First-principles data

Task: estimate the r2SCAN+rVV10 result for AgS2 [#14].
Answer: volume 22.1 Å³/atom

Task: estimate the DFT-r2SCAN result for the (203) surface of Ti2TaC3 [Pnma].
Answer: surface energy 1.70 J/m2

Q: What does r2SCANh give for CuGaTeS [Cc]?
A: The calculated least direct gap is 1.60 eV, the calculated band gap with spin-orbit coupling is 1.56 eV, the density is 5.39 g/cm³ and the energy above competing phases is 41 meV/atom.

Task: estimate the DFT-HSE06 result for MgTeO4 [#14].
Answer: calculated least direct gap 3.30 eV